Calculated properties

1. SiO₂ in the amorphous state, one CO molecule, at one cell's bottleneck, in a ring of 7 Si and 7 O atoms, centred 2.09 Å from the nearest atom of the undisturbed glass, closest contact C to O 2.57 Å: rev-vdW-DF2 on r²SCAN+rVV10 geometries (remark: not checked against measurements; a learned potential made the glass) permeation barrier (highest point on the lowest-barrier path through the glass, relative to the free gas) 0.83 eV, diffusion barrier (highest point on the lowest-barrier path through the glass, relative to the lowest-energy site) 1.08 eV
2. reaction Al(C2H5)(Cp)* → Al(Cp)* + C2H5* on Al-terminated θ-CuAl2(001): rev-vdW-DF2 (remark: this method missed its lab check; a bond is so stretched that an adsorbate may be little more than its pieces; the path may not begin at the reactant's pose) E_TS − E_IS, with the adsorbed reactant as initial state 0.37 eV
3. initially bare Si0.5Ge0.5(100), with buckled dimers (p(2×2)), after adsorbing 13.1 Br per nm², reaction Br(g) → Br(surface), 1.23 nm² cell: r²SCAN+rVV10 (remark: this method missed its lab check on metals; a rebuilt layer, which a real surface needn't reach; one random arrangement of the alloy) integral reaction energy at this coverage, averaged from zero coverage -2.80 eV
4. thermal ALD of Ir on Ir(111) from Ir(C2H4)2Cp, then CH3OH, doses: 10 Pa for 2 s then 100 Pa for 10 s, with 5 s purges: a mean-field microkinetic model on RPBE//rev-vdW-DF2 (worse than guessing on published processes) (remark: this model missed its lab check; the model has no sink for the precursor's carbon, so any that stays limits growth; no growth of Ir; that may be false, as this functional puts deposition too far uphill) net Ir loading per cycle at T = 100 °C 0.00 atoms/nm², net Ir loading per cycle at T = 200 °C 0.00 atoms/nm², net Ir loading per cycle at T = 300 °C 0.00 atoms/nm², net Ir loading per cycle at T = 400 °C 0.00 atoms/nm²
5. two-atom system of uncharged Xe and Os in free space, lowest electronic state found, relative to the separate atoms: scalar-relativistic ωB97M-V (remark: not checked against measurements; lacks spin-orbit coupling, which matters here) interaction energy at a separation of 1.2 Å 140.9 eV, interaction energy at a separation of 1.3 Å 93.10 eV, interaction energy at a separation of 1.4 Å 61.33 eV, interaction energy at a separation of 1.5 Å 40.66 eV, interaction energy at a separation of 1.6 Å 27.12 eV, interaction energy at a separation of 1.8 Å 11.91 eV
6. HF₂⁻-induced splitting of the Ta–N bond in the oxidized tantalum nitride surface model TaO(OH)₂-NHTaO(OH)₂ under aqueous conditions, 3 further explicit waters, etchant at 1 mol/L, a path on which the metal first binds the new group: LC-ωPBE-D3(BJ)/SMD//B3LYP-D4 (remark: this method missed its lab check; the metal has fewer neighbors than in many solids, so may react far more easily than its film; the metal may hold too few waters; ωB97M-V's barriers on metals are below measured ones; forms with a further bridge, which can be much lower, were left out) ΔG‡(25 °C, largest rise from reactants or any earlier minimum) 53.6 kJ mol⁻¹, per-bond log10 TST rate (rate in s⁻¹) for 1 M etchant at T = 25 °C 3.4
7. polar orthorhombic (Pca21) ZrO2 with Y on 6.25% of the cation sites and Ta on 6.25% of the cation sites, (001) film at +2% biaxial strain, one quasi-random Zr28Y2Ta2O64 cell, uniform polarization reversal through the tetragonal structure: r²SCAN+rVV10 (remark: not checked against measurements; the tetragonal structure is no minimum here, so the path may pass by others) ΔE(reversed − initial), same dopant site occupancy -3.9 meV per formula unit, spontaneous polarisation along c, taken as half the switched charge 44.3 μC/cm²
8. adsorbate-free Ru(0001), surface Ru atom (bonded to 9 Ru, and to N of the adsorbate; 0.1 Å above the adsorbate-free surface's top heavy atom) beside intact adsorbed NH3, coverage 0.99 per nm²: r²SCAN ΔSCF on r²SCAN+rVV10 geometries Fermi-referenced Ru 3d5/2 XPS binding energy calibrated to a single measured peak 279.84 eV, Ru 3d5/2 binding energy shift relative to the substrate peak -0.15 eV, Ru 3d5/2 CLS in the initial-state approximation, relative to the substrate peak -0.13 eV, final-state contribution to the Ru 3d5/2 core-level shift relative to the substrate peak -0.02 eV
9. a-InGaZnO₄ (cooling rate 3 K/ps), O atom (bonded to 2 In and 1 Ga; 3.39 Å from the defect) at an O vacancy (charge +2; the missing O was bonded to 2 In and 1 Zn; nearest metals In at 2.2 Å, Zn at 2.5 Å, Ga at 2.9 Å, In at 3.4 Å and Zn at 3.5 Å): LAK on r²SCAN geometries (remark: such values missed their lab check; a learned potential made the glass; the sign means little, as η is near 1) oxygen-17 quadrupolar coupling C_Q -3.68 MHz
10. two-atom system of uncharged Sc and Sr in free space, lowest electronic state found, spin-unrestricted: scalar-relativistic r²SCAN (remark: spin-contaminated, so the true ground state's may differ) net unpaired electron count at an internuclear distance of 0.35 Å 1, net unpaired electron count at an internuclear distance of 2.6 Å 1, net unpaired electron count at an internuclear distance of 2.8 Å 1, net unpaired electron count at an internuclear distance of 3 Å 1
11. surface reaction CHC_ads → CH_ads + C_ads at the Si-terminated (101̄2) surface of NbSi₂: harmonic transition-state theory on r²SCAN+rVV10//rev-vdW-DF2 (remark: the same calculation in rev-vdW-DF2 missed its lab check on barriers) decadic logarithm of the forward rate coefficient in s⁻¹ at 200 °C 0.1, decadic logarithm of the forward rate coefficient in s⁻¹ at 300 °C 2.4, decadic logarithm of the forward rate coefficient in s⁻¹ at 400 °C 4.1, log10 of the reverse rate constant in s⁻¹ at 300 °C, per site at unit coverages 5.5
12. amorphous indium gallium zinc oxide with an atomic ratio of In:Ga:Zn = 1:1:2, 90 O atoms, defect-free, quenched sample 3: r²SCAN (remark: not checked against measurements; a learned potential made the glass) average initial-state chemical shift in O 1s binding energy for the 7 atoms coordinated to 2 Ga and 1 Zn, with respect to the mean over all oxygen atoms 0.11 eV, average initial-state chemical shift in O 1s binding energy for the 3 atoms coordinated to 2 Ga and 2 Zn, with respect to the mean over all oxygen atoms 0.47 eV, average initial-state chemical shift in O 1s binding energy for the 6 atoms coordinated to 1 Ga and 2 Zn, with respect to the mean over all oxygen atoms -0.44 eV, average initial-state chemical shift in O 1s binding energy for the 10 atoms coordinated to 1 Ga and 3 Zn, with respect to the mean over all oxygen atoms 0.15 eV, average initial-state chemical shift in O 1s binding energy for the 5 atoms coordinated to 2 In and 1 Ga, with respect to the mean over all oxygen atoms 0.07 eV, mean O 1s core-level binding-energy shift for the 7 sites with 2 In, 1 Ga and 1 Zn nearest neighbors (initial state, relative to the mean of all O sites) 0.02 eV
13. one Ru atom filling a single Mo vacancy 5.0 Å beneath the Si-terminated (112) facet of tetragonal-phase MoSi₂: RPBE on rescaled rev-vdW-DF2 geometries (remark: the same calculation in rev-vdW-DF2 missed its lab check on pure metals) formation energy of substitutional Ru on the Mo site (referenced to the elemental solids) 0.04 eV
14. gaseous V(OMe)4, name: tetramethoxovanadium: PBE0-D3(BJ)//ωB97X-D3(BJ) (remark: not checked against measurements) IP_vert 7.53 eV, adiabatic IP 6.86 eV, vertical first electron affinity 0.28 eV, AEA 1.19 eV, anion vertical electron detachment energy (VEDE) 1.89 eV
15. Si(111) slab with a single H atom adsorbed on every top-layer atom, band of the antisymmetric deformation of CH3 bonded to C (mixed with the scissor of CH2 bonded to C and N; 7 modes per cell) at the reacting site after the step Si-H* + Hf(NEtMe)4 → Si-Hf(NEtMe)3* + HNEtMe, 1.2 nm² cell: rev-vdW-DF2 (remark: the product may have lower forms) harmonic vibrational frequency (intensity-weighted average) 1430 1/cm
16. wurtzite Al₀.₇₅Sc₀.₂₅N containing 16.7 at.% gallium relative to total cations, (0001) film at +1% biaxial strain, one quasi-random Al28Sc12Ga8N48 cell, single domain: r²SCAN+rVV10 (remark: not checked against measurements) C11 314 GPa, C12 138 GPa, C13 124 GPa, C33 237 GPa, C44 105 GPa